Computed values

β-Ga2O3, C at the O position next to a vacant O site, on the O site with 4 Ga neighbours at a mean 2.01 Å and the O site with 3 Ga neighbours at a mean 1.87 Å, net spin 1 μB at charge +3 and 0 μB at charge +2 by HSE06 (remark: one charge is never the lowest (negative U); the pair isn't bound at some charges; such barriers missed their lab check, and real ones can be far lower) -> ΔEb for electron capture, q = +3 (classical, from potential energy curves along the configuration coordinate) 0.65 eV, Marcus barrier height for electron trapping at the defect with charge +3 0.68 eV
Ge, substitutional C next to substitutional N, net spin 1 μB at charge -2 and 0 μB at charge -3 by r2SCAN (remark: it has rearranged away from the named sites; one charge is never the lowest (negative U); depends on the cell's size; one charge would lose its carrier to a band; such barriers missed their lab check, and real ones can be far lower) -> ΔEb for electron capture, q = -2 (classical, from potential energy curves along the configuration coordinate) 0.03 eV, Marcus barrier height for electron trapping at the defect with charge -2 0.03 eV
MgO (Fm-3m), Co on Mg's site, net spin 0 μB at charge +1 and 1 μB at charge 0, in a metastable form at charge 0 by HSE06 (remark: the spin is unsure; a lower electronic state was found; a real capture probably passes through an excited state; from an extrapolated curve; such barriers missed their lab check, and real ones can be far lower) -> ΔEb for electron capture, q = +1 (classical, from potential energy curves along the configuration coordinate) 0.84 eV
monoclinic ZrO2 (P21/c), Tc at the Zr position, net spin 1 μB at charge +2 and 2 μB at charge +1 by DD-r2SCAN (remark: the host also self-traps holes; such barriers missed their lab check, and real ones can be far lower) -> classical hole capture barrier at charge +1 from the configuration coordinate diagram 0.06 eV, nonradiative hole capture barrier in the Marcus approximation, charge state +1 before capture 0.04 eV
monoclinic HfO2, Al at the Hf position next to Al at the Hf position, net spin 1 μB at charge +1 and 0 μB at charge 0 by DD-r2SCAN (remark: the same atoms are lower as another defect; the host also self-traps holes; from an extrapolated curve; such barriers missed their lab check, and real ones can be far lower) -> classical hole capture barrier at charge 0 from the configuration coordinate diagram 0.00 eV, nonradiative hole capture barrier in the Marcus approximation, charge state 0 before capture 0.00 eV
AlN, Ga at the Al position next to a vacant Al site, net spin 2 μB at charge -1 and 1 μB at charge -2 by DD-r2SCAN (remark: from an extrapolated curve; such barriers missed their lab check, and real ones can be far lower) -> classical hole capture barrier at charge -2 from the configuration coordinate diagram 1.87 eV
alpha-Al2O3, Y at the Al position next to a vacant O site, net spin 1 μB at charge -1 and 0 μB at charge -2 by DD-r2SCAN (remark: the spin is unsure; a lower electronic state was found; such barriers missed their lab check, and real ones can be far lower) -> ΔEb for electron capture, q = -1 (classical, from potential energy curves along the configuration coordinate) 0.01 eV, Marcus barrier height for electron trapping at the defect with charge -1 0.01 eV
zinc-blende GaAs (F-43m), Si on As's site next to a vacancy of Ga, net spin 0 μB at charge -2 and 1 μB at charge -3 by HSE06 (remark: the pair isn't bound at some charges; such barriers missed their lab check, and real ones can be far lower) -> ΔEb for electron capture, q = -2 (classical, from potential energy curves along the configuration coordinate) 0.00 eV, Marcus barrier height for electron trapping at the defect with charge -2 0.00 eV, nonradiative hole capture barrier in the Marcus approximation, charge state -3 before capture 1.63 eV
α-quartz GeO2, P at the Ge position, net spin 1 μB at charge 0 and 0 μB at charge -1 by HSE06 (remark: one charge is never the lowest (negative U); such barriers missed their lab check, and real ones can be far lower) -> ΔEb for electron capture, q = 0 (classical, from potential energy curves along the configuration coordinate) 0.00 eV, Marcus barrier height for electron trapping at the defect with charge 0 0.00 eV, classical hole capture barrier at charge -1 from the configuration coordinate diagram 2.45 eV, nonradiative hole capture barrier in the Marcus approximation, charge state -1 before capture 1.78 eV
diamond (C), substitutional Sn next to H in an interstitial position, net spin 1 μB at charge 0 and 0 μB at charge -1 by r2SCAN (remark: the pair isn't bound at some charges; from an extrapolated curve; such barriers missed their lab check, and real ones can be far lower) -> ΔEb for electron capture, q = 0 (classical, from potential energy curves along the configuration coordinate) 0.73 eV
β-Si3N4, Si antisite on the N site next to H in an interstitial position, on the N site with 3 Si neighbours at a mean 1.74 Å, net spin 0 μB at charge +2 and 1 μB at charge +1, in a metastable form at charge +2 by HSE06 (remark: one charge is never the lowest (negative U); the pair isn't bound at some charges; from an extrapolated curve; such barriers missed their lab check, and real ones can be far lower) -> ΔEb for electron capture, q = +2 (classical, from potential energy curves along the configuration coordinate) 2.36 eV
4H-SiC, C self-interstitial next to the C self-interstitial, net spin 0 μB at charge +2 and 1 μB at charge +1 by DD-r2SCAN (remark: such barriers missed their lab check, and real ones can be far lower) -> classical hole capture barrier at charge +1 from the configuration coordinate diagram 0.00 eV, nonradiative hole capture barrier in the Marcus approximation, charge state +1 before capture 0.01 eV
low quartz (SiO2), N at the O position next to F in an interstitial position, net spin 1 μB at charge -1 and 0 μB at charge -2 by HISS (remark: it has rearranged away from the named sites; the pair isn't bound at some charges; one vibration describes it poorly; such barriers missed their lab check, and real ones can be far lower) -> ΔEb for electron capture, q = -1 (classical, from potential energy curves along the configuration coordinate) 0.39 eV, Marcus barrier height for electron trapping at the defect with charge -1 0.22 eV
InGaZnO4 (P2/m), Mg on Zn's site next to N on O's site, with its cations ordered, on the O site with 2 Ga + 2 Zn neighbours at a mean 2.03 Å, net spin 1 μB at charge 0 and 0 μB at charge -1 by HISS (remark: the pair isn't bound at some charges; such barriers missed their lab check, and real ones can be far lower) -> ΔEb for electron capture, q = 0 (classical, from potential energy curves along the configuration coordinate) 0.00 eV, Marcus barrier height for electron trapping at the defect with charge 0 0.00 eV, classical hole capture barrier at charge -1 from the configuration coordinate diagram 0.48 eV, nonradiative hole capture barrier in the Marcus approximation, charge state -1 before capture 0.36 eV
GaP, vanadium at the Ga position, net spin 2 μB at charge 0 and 3 μB at charge -1 by HSE06 (remark: from an extrapolated curve; such barriers missed their lab check, and real ones can be far lower) -> ΔEb for electron capture, q = 0 (classical, from potential energy curves along the configuration coordinate) 0.33 eV
Si, substitutional S next to substitutional S, net spin 1 μB at charge +1 and 0 μB at charge 0 by DD-r2SCAN (remark: depends on the cell's size; from an extrapolated curve; such barriers missed their lab check, and real ones can be far lower) -> ΔEb for electron capture, q = +1 (classical, from potential energy curves along the configuration coordinate) 0.67 eV
tetragonal SrTiO3 (I4/mcm), Co at the Ti position, net spin 4 μB at charge -1 and 3 μB at charge -2 by DD-r2SCAN (remark: a real capture probably passes through an excited state; depends on the cell's size; may include a distortion of the host itself; such barriers missed their lab check, and real ones can be far lower) -> ΔEb for electron capture, q = -1 (classical, from potential energy curves along the configuration coordinate) 0.15 eV, Marcus barrier height for electron trapping at the defect with charge -1 0.17 eV, nonradiative hole capture barrier in the Marcus approximation, charge state -2 before capture 0.28 eV
GaN, P at the N position next to H in an interstitial position, net spin 1 μB at charge 0 and 0 μB at charge -1, in a metastable form at charge 0 by DD-r2SCAN (remark: one charge is never the lowest (negative U); such barriers missed their lab check, and real ones can be far lower) -> ΔEb for electron capture, q = 0 (classical, from potential energy curves along the configuration coordinate) 0.11 eV, Marcus barrier height for electron trapping at the defect with charge 0 0.25 eV
anatase TiO2, Sn at the Ti position, net spin 1 μB at charge +1 and 0 μB at charge 0 by HISS (remark: the host also self-traps holes; such barriers missed their lab check, and real ones can be far lower) -> classical hole capture barrier at charge 0 from the configuration coordinate diagram 0.02 eV, nonradiative hole capture barrier in the Marcus approximation, charge state 0 before capture 0.02 eV
zinc-blende SiGe, vacant Si site next to H in an interstitial position, an ordered alloy, net spin 1 μB at charge 0 and 2 μB at charge -1 by HSE06 (remark: the spin is unsure; such barriers missed their lab check, and real ones can be far lower) -> ΔEb for electron capture, q = 0 (classical, from potential energy curves along the configuration coordinate) 0.52 eV, Marcus barrier height for electron trapping at the defect with charge 0 0.40 eV, nonradiative hole capture barrier in the Marcus approximation, charge state -1 before capture 0.14 eV
wurtzite ZnO (P63mc), Ru on Zn's site, net spin 0 μB at charge +2 and 1 μB at charge +1, in a metastable form at charge +1 by r2SCAN (remark: a lower electronic state was found; from an extrapolated curve; such barriers missed their lab check, and real ones can be far lower) -> ΔEb for electron capture, q = +2 (classical, from potential energy curves along the configuration coordinate) 0.11 eV, Marcus barrier height for electron trapping at the defect with charge +2 0.11 eV, nonradiative hole capture barrier in the Marcus approximation, charge state +1 before capture 0.00 eV
CaF2 (Fm-3m), interstitial F, net spin 0 μB at charge +1 and 1 μB at charge 0 by DD-r2SCAN (remark: the spin is unsure; may be a broken-symmetry spin state; one vibration describes it poorly; from an extrapolated curve; such barriers missed their lab check, and real ones can be far lower) -> classical hole capture barrier at charge 0 from the configuration coordinate diagram 0.00 eV, nonradiative hole capture barrier in the Marcus approximation, charge state 0 before capture 0.03 eV
bixbyite In2O3 (Ia-3), Sn at the In position next to a vacant In site, on the In site with 6 O neighbours at a mean 2.18 Å and the In site with 6 O neighbours at a mean 2.19 Å, net spin 1 μB at charge +1 and 0 μB at charge 0 by HISS (remark: one charge is never the lowest (negative U); such barriers missed their lab check, and real ones can be far lower) -> ΔEb for electron capture, q = +1 (classical, from potential energy curves along the configuration coordinate) 0.03 eV, Marcus barrier height for electron trapping at the defect with charge +1 0.03 eV
rhombohedral LaAlO3 (R-3c), Cr on Al's site, net spin 1 μB at charge +2 and 2 μB at charge +1 by HSE06 (remark: such barriers missed their lab check, and real ones can be far lower) -> classical hole capture barrier at charge +1 from the configuration coordinate diagram 0.05 eV, nonradiative hole capture barrier in the Marcus approximation, charge state +1 before capture 0.05 eV